Calculated properties

crystal	case	functional	remark	energy of adsorption (negative = exothermic) [eV]
HI adsorbed on Ru(0001) precovered with 1.9 chd per nm²	1.59 nm² cell, chd: 1,3-cyclohexadiene	RPBE//rev-vdW-DF2	the same calculation in rev-vdW-DF2 missed its lab check on clean surfaces	0.12